DFT results

an N dangling bond (backed by two Si) near the interface of Si3N4 on the polar faces of GaN, 1.8 Å into the amorphous Si3N4 from interface 2, the N face, (000-1), of GaN against Si3N4, total charge 0, reaction: among the atoms of N• + H2, a step that breaks N-H and N-H and forms N-H by HSE06 hybrid DFT (remark: one path at one site in one model; an end point may not be fully relaxed; not checked against measurements) => reaction energy from separated reactants to separated products -0.22 eV